{"formula": "OH-terminated α-cristobalite SiO2(101) with 4.9 single Si-OH groups per nm²", "case": "band of the bend of OH bonded to Si (mixed with the rock of CH3 bonded to N; antisymmetric N-C stretch of CH3 bonded to N; the higher in wavenumber of 2 such; one mode per cell) at the reacting site before the step O-Hf(C5H5)(NMe2)2* → O-HfH(C5H5)(NMe2)* + MeN=CH2 (earlier: HfCp(NMe2)3 binds at O-H and loses NMe2 as HNMe2), cell covering 1.6 square nanometres", "xc": "r2SCAN+rVV10", "contribution of the assigned motion to the band [%]": 49}